DFT results

Within HSE, orthorhombic AgMnTiSe₄ in Imma is found to have a calculated band gap of 0.0 eV.
Within BEEF-vdW, TaTi2S2Se4 in Cm (-1.5% biaxial strain in the (001) plane, other dimensions held) is found to have a calculated band gap of 0.0 eV.
Within HSE, tetragonal Nb₂VAu₂ in I4/mmm is found to have a calculated band gap of 0.0 eV.
Within mBJ, monoclinic ordered Cs₀.₅Rb₀.₅Ag₃Te₂ in C2/m (uniaxial strain ε = +0.8% along [001]) is found to have a calculated band gap of 2.8 eV.
Within HSE, monoclinic ordered In₀.₇₅Al₀.₂₅Sb in P2/m (+2.4% [100]/[010] shear strain) is found to have a calculated band gap of 0.0 eV.
Within r²SCAN, triclinic ordered ZnSi₀.₇₅Ge₀.₂₅O₃ in P1̄ (under 5 GPa) is found to have a calculated band gap of 4.2 eV.
Within HSE12s, an ultrathin sheet of WSnSeS₃ is found to have a calculated band gap of 0.0 eV.
HfSnMgN in Cmcm was studied in r²SCAN+rVV10, where its calculated band gap equals 0.0 eV.
Within HSE, cotunnite (PbCl2) in Pnma (+0.75% shear strain between [010] and [100]) is found to have a calculated band gap of 4.9 eV. As measured, unstrained PbCl2 (orthorhombic, Pnma) has a band gap of 4.86 eV (5 K, from n=1 and n=2 excitons, assumed hydrogenic, exciton series).
Within HISS+SOC, trigonal ordered Hf₀.₅Ti₀.₅S₂ in P3̄m1 is found to have a calculated band gap of 1.2 eV.
rhombohedral PtIn₂SnO₆ in R3 (with the lattice vectors of NiIn₂SnO₆) was studied in HSE12, where its calculated band gap equals 0.0 eV.
Within GGA-PBEsol, monoclinic ordered Sn₀.₇₅Ge₀.₂₅Se in P2/c is found to have a calculated band gap of 0.0 eV.
hexagonal Pd₂AgCu₂In in P6̄m2 was studied in WC, where its calculated band gap equals 0.0 eV.
monoclinic In₂AlPAs₂ in Pm was studied in HSE, where its calculated band gap equals 1.2 eV.
Within HSE, orthorhombic ordered Ge₁.₅Si₁.₅C in Pmm2 (uniaxial strain ε = -2.4% along [001]) is found to have a calculated band gap of 0.5 eV.
Within HSE, tetragonal potassium lithium tungstate (KLiWO₄) in I4̄ is found to have a calculated band gap of 6.4 eV.